We ran r2SCAN on CoPt<sub>9</sub>Al<sub>2</sub> (P4/mmm, #123) and found that its bulk resistivity times mean free path along the axis where the product is largest is 12.7 ×10⁻¹⁶ Ω m² and its transport spin polarization P<sub>t</sub> is 8 %.
We ran r2SCAN on Lu<sub>2</sub>(CN<sub>2</sub>)<sub>3</sub> (R-3c, #167) and found that its VB1–VB2 splitting is 0.00 eV.